Calculated properties

unpassivated Si(100) reconstructed into asymmetric dimers with p(2×2) periodicity, gain peak (mostly the rock of CH3 bonded to C; the lower in wavenumber of 2 such) in the infrared difference spectrum (after less before, reacting groups only, field normal to the surface, 20 cm-1 line width) of the step Hf(NEtMe)4 → Hf(NEtMe)3* + NEtMe*, in-plane cell area of 1.2 nm² by r²SCAN+rVV10 (remark: not checked against measurements; this method's intensities are noisy on Si and Ge, and weak ones by twofold or more; the product may have lower forms) → infrared intensity gained (per cell, as that of one line of the same height) 10 km/mol
hydroxylated α-cristobalite SiO₂(101) (single silanols, 4.9 OH/nm²), gain peak (mostly the N-C stretch of CH2 bonded to C and N) in the infrared difference spectrum (after less before, reacting groups only, field normal to the surface, 20 cm-1 line width) of the step O-H* + Hf(NEtMe)4 → O-Hf(NEtMe)3* + HNEtMe, in-plane cell area of 1.6 nm² by r²SCAN+rVV10 (remark: not checked against measurements; the product may have lower forms) → infrared intensity gained (per cell, as that of one line of the same height) 26 km/mol